| compound | system | theory | remark | intrinsic coercive field from the path's steepest slope (forward) [MV/cm] | intrinsic coercive field from the path's steepest slope (backward) [MV/cm] |
|---|---|---|---|---|---|
| Hf0.5Zr0.5O2:Mg (Pca2₁, 3.12% cation-site substitution, 1.56% of O sites vacant for charge balance) | -1% biaxially strained (001) film, disorder represented by a single Zr16Hf15MgO63 SQS, concerted polarization flip, polar and spacer layers exchanging roles | r²SCAN | the same calculation in r2SCAN+rVV10 missed its lab check; real films switch at far lower fields | 11.8 | 9.9 |